Simulation summary

With DD-RSH-CAM, we obtain for Mn<sub>Ti</sub> in cubic perovskite SrTiO<sub>3</sub> (remark: this charge state isn't settled) a nearest-neighbour distance d<sub>NN</sub> of Mn (neighbour: O), charge -3 of 2.09 Å and a Mn dopant offset from the lattice site at q = -3 of 0.00 Å. With r2SCAN, we obtain for Mn<sub>i</sub> in Cu<sub>2</sub>O [Pn-3m] (remark: the guest may have taken a host atom's site) a nearest-neighbour distance d<sub>NN</sub> of Mn (neighbour: O), charge +1 of 1.90 Å. Calculations on Mn on Zn's site in MgZnO2 [Pmc21] (an ordered alloy) with r2SCAN yield a nearest-neighbour distance d<sub>NN</sub> of Mn (neighbour: O), charge +2 of 1.80 Å, a Mn dopant offset from the lattice site at q = +2 of 0.07 Å, a nearest-neighbour distance d<sub>NN</sub> of Mn (neighbour: O), charge 0 of 2.04 Å and a Mn dopant offset from the lattice site at q = 0 of 0.01 Å.